r2SCAN+rVV10 gives N/H anion-codoped Pca21 HfO2, N on 3.12% and H on 3.12% of the anion sublattice (no external stress, supercell composition Hf32O60N2H2) (remark: not checked against measurements) a Hill bulk modulus of 230 GPa and a Hill shear modulus of 117 GPa.

r2SCAN-D4/SMD//B3LYP-D4 predicts that the reaction H2O2 + Si(OH)(NHSiH3)3 → SiH3(NH2) + Si(OH)(OOH)(NHSiH3)2 in aqueous solution (in pure water, 1 M undissociated molecules, continuum solvation only) (remark: checked against only a few measurements) has a Gibbs energy of reaction at 25 °C of -22.4 kJ/mol.

r2SCAN gives Zn at the Ga position next to Te at the Sb position in GaSb (gallium antimonide) (lowest formation energy configuration for each q) (remark: not checked against measurements) a lowest principal value of the elastic dipole (positive if it expands the crystal) (charge 0) of 0.2 eV, a middle principal value of the elastic dipole (positive if it expands the crystal) (charge 0) of 0.5 eV and a highest principal value of the elastic dipole (positive if it expands the crystal) (charge 0) of 0.5 eV.

HSE06 on r2SCAN geometries predicts that an O atom (bonded to 1 In and 2 Ga; to 3 Ga without the defect; 3.01 Å from the defect) at an O vacancy holding one H (charge +1; as H on metal; the missing O was bonded to 1 In and 2 Ga; nearest metals Ga at 1.8 Å, Ga at 2.2 Å, In at 3.3 Å, In at 3.4 Å and Ga at 3.5 Å) in amorphous indium gallium zinc oxide with an atomic ratio of In:Ga:Zn = 1:2:1 (remark: such values missed their lab check; a learned potential made the glass) has a quadrupole coupling C_Q of ¹⁷O of 3.85 MHz.

r2SCAN ΔSCF predicts that the nearest metal to an H on metal at an O vacancy holding one H (charge -1; with two electrons trapped on metals) in a-InGaZnO4 cooled at a rate of 270 × 10¹² K/s (remark: not checked against measurements; a learned potential made the glass; without the cell's charged background, about 0.2 eV higher per unit of positive charge; most sites may ionize in a larger cell; most sites include a lasting rearrangement of the glass; most sites are probably less stable than at charge +1) has a core-level Zn 2p binding-energy shift (relative to its element's mean in the defect-free film, mean over 9 sites where that is Zn) of 0.25 eV, a core-level Zn 2p binding-energy shift (relative to its element's mean in the defect-free film, lowest of 9 sites where that is Zn) of 0.01 eV and a core-level Zn 2p binding-energy shift (relative to its element's mean in the defect-free film, highest of 9 sites where that is Zn) of 0.67 eV.

ωB97M-V/C-PCM//B3LYP-D4 gives Si–N bond scission by NH4⁺/HF2⁻ in water for the Si(NH2)(OH)2-NHSiH3 cluster model of silicon nitride (associative reaction path, 1 M etchant as a preformed complex, 3 added explicit waters) (remark: this method missed its lab check) a Gibbs energy of the reactant complex relative to the separated reactants (25 °C) of 4.9 kJ/mol, a Gibbs energy of the first transition state relative to the separated reactants (Si-F forms, 25 °C) of 33.2 kJ/mol, a Gibbs energy of the first intermediate relative to the separated reactants (adduct, 25 °C) of -29.6 kJ/mol, a Gibbs energy of the second transition state relative to the separated reactants (H transfer, 25 °C) of 28.6 kJ/mol, a Gibbs energy of the second intermediate relative to the separated reactants (adduct, 25 °C) of 0.1 kJ/mol and a Gibbs energy of the third transition state relative to the separated reactants (H transfer, 25 °C) of 18.6 kJ/mol.

HSE06//r2SCAN+rVV10 predicts that initially bare GaN(10-10) after substitution of 2.0 N per nm², each by 3 Br (0.99 nm² supercell) has a highest occupied level of the slab's upper half (relative to vacuum) of -7.38 eV and a lowest unoccupied level of the slab's upper half (relative to vacuum) of -3.79 eV.

HSE06 predicts that an O atom (bonded to 1 Si at 1.60 Å and 1 In at 2.15 Å with an angle of 130°; 4.0 Å from the defect's centre; 0.5 Å into the amorphous SiO2 from the interface) at an O vacancy with 2 N in place of 2 O beside it (charge 0; 1.3 Å into the amorphous InGaZnO4 from the interface) in a stack of amorphous InGaZnO4 capped with amorphous SiO2 (model no. 2) (remark: one small model of the interface; includes a wider rearrangement of the stack; atoms move off their sites) has an intrinsic-atomic-orbital (IAO) charge of O (ground state) of -0.90 e.

LAK on r2SCAN geometries predicts that an In atom (bonded to 4 O; to 5 O without the defect; 2.37 Å from the defect) at an O vacancy holding one H (charge +1; as H on metal; the missing O was bonded to 2 In and 2 Ga; nearest metals Ga at 1.9 Å, Ga at 2.2 Å, In at 2.4 Å, In at 2.4 Å and Zn at 3.5 Å) in amorphous indium gallium zinc oxide with an atomic ratio of In:Ga:Zn = 2:3:1 (remark: such values missed their lab check, which had only other elements; a learned potential made the glass) has a quadrupole coupling C_Q of ¹¹⁵In of 412 MHz.

HSE06 ΔSCF on r2SCAN+rVV10 geometries gives a C atom (bonded to 3 H and Si; C-Si 1.88 Å) of intact adsorbed SiMe2(NMe2)2 on clean (010) surface of β-Ga2O3 (adsorbed at an areal density of 0.73/nm²) (remark: not checked against measurements; the surface is metastable, as it has a lower form; at best metastable, as a reacted form is lower) a core-level C 1s binding-energy shift (relative to C bonded to 3 H and Si in gaseous SiMe2(NMe2)2) of 1.53 eV.

ωB97M-V/SMD//B3LYP-D4 gives Si–N bond cleavage by HF at SiF2-NH in the SiF2NH(SiH2NH) ring (silicon nitride cluster model) in aqueous solution (associative attack at 1 molar etchant, with 3 more water molecules included explicitly) (remark: this method missed its lab check; the change with temperature is unreliable; ωB97M-V's Si-N barriers are far below those from measured etch rates) a Gibbs energy barrier at 80 °C (largest rise from the reactants or any minimum reached first) of 41.5 kJ/mol and a log10 of the Eyring rate per bond in s⁻¹ (80 °C, 1 mol/L of etchant) of 6.7.

PBE0-D3(BJ)//ωB97X-D3(BJ) predicts that the reactant complex of the gas-phase reaction Mo(cyclo[CH2CHCHCHCHCHCH])(CO)2 + Si(NH2)(OSiH3)3 → MoH(NHSi(OSiH3)3)(cyclo[CH2CHCHCHCHCHCH])(CO)2 (singlet; second reactant: a molecular model of an amino group on oxide; surface modeled: silicon oxynitride) (remark: not checked against measurements) has an enthalpy at 298 K relative to the separated reactants of -122.6 kJ/mol.

HSE06 on r2SCAN geometries predicts that a Ga atom (bonded to 4 O; 3.88 Å from the defect) at an O vacancy holding one H (charge +1; as H on metal; the missing O was bonded to 3 Ga and 1 Zn; nearest metals Ga at 1.7 Å, Ga at 2.1 Å, Ga at 2.3 Å, Zn at 2.8 Å and Ga at 3.5 Å) in amorphous Ga-Zn oxide (Ga:Zn = 5:1) (remark: such values missed their lab check; a learned potential made the glass) has a quadrupole coupling C_Q of ⁷¹Ga of 22.0 MHz.

LAK on r2SCAN geometries gives a Ga atom (bonded to 4 O at 1.82 to 1.89 Å) in amorphous indium gallium zinc oxide with an atomic ratio of In:Ga:Zn = 10:1:1 (quenched sample no. 5, free of defects) (remark: such values missed their lab check; a learned potential made the glass) a quadrupole coupling C_Q of ⁷¹Ga of -18.2 MHz.

LDA on rescaled PBEsol geometries predicts that the step along [1-10] on the (110) surface of MoSi2 (C11b structure, unreconstructed, one layer high) (remark: not checked against measurements; not converged with the slab's thickness or the k-mesh; fitted to a few narrow terraces) has a step-step repulsion coefficient A (in an energy per length of A/w² for terraces of width w) of -750 meV Å.

r2SCAN + T-matrix predicts that Al at the Zn position in ZnTe (zinc telluride) (net charge +1 e) (remark: not checked against measurements; the defect's scattering is probably a little low; a charged defect's resonance can depend on the cell's size) has a lowest resonant phonon-scattering frequency (sharp or broad, from the scattering phase shifts) of 2.4 THz.